With r2SCAN+U, we obtain for monoclinic SrGaWO5 in C2/c a zz component of the Sr electric-field-gradient tensor in its principal axis system of 10.6 ×10²¹ V/m², an asymmetry parameter of the electric field gradient at Sr of 0.06, an unsigned quadrupole coupling constant (QCC) of Sr of 78.2 MHz, a highest-frequency Sr NQR line of 13.0 MHz, a zz component of the Ga electric-field-gradient tensor in its principal axis system of 3.85 ×10²¹ V/m² and an asymmetry parameter of the electric field gradient at Ga of 0.39.